First-principles data

Within r²SCAN+rVV10, the band of the bend of OH bonded to Si (mixed with the Si-O stretch of OH bonded to Si; O-C stretch of CH3 bonded to O; 2 modes per cell) at the reacting site after the step O-H* + Si(nPr)(OMe)3 → O-Si(nPr)(OMe)2* + MeOH on amorphous SiO2 with 4.1 OH per nm² (1.5 nm² cell) (remark: such values missed their lab check in r2SCAN+rVV10; one small patch, and a learned potential made the glass; the product may have lower forms) is found to have a minimum harmonic wavenumber among the band's modes of 1038 cm^-1, a harmonic wavenumber of the highest mode in the band of 1063 cm^-1, a harmonic vibrational frequency for an electric field normal to the surface of 1062 cm^-1 and a harmonic vibrational wavenumber for polarisation in the surface plane of 1051 cm^-1.
The band of the rock of NH2 bonded to Si (3 modes per cell) at the reacting site before the step N-H* + RuCp2 → N-Ru(C5H5)* + CpH on β-phase Si₃N₄ (0001) surface with areal densities of 6.0 NH₂/nm² and 6.0 NH/nm² (1.5 nm² per periodic cell) was studied in r²SCAN+rVV10 (remark: such values missed their lab check in r2SCAN+rVV10), where its minimum harmonic wavenumber among the band's modes equals 874 cm^-1 and its harmonic wavenumber of the highest mode in the band equals 909 cm^-1.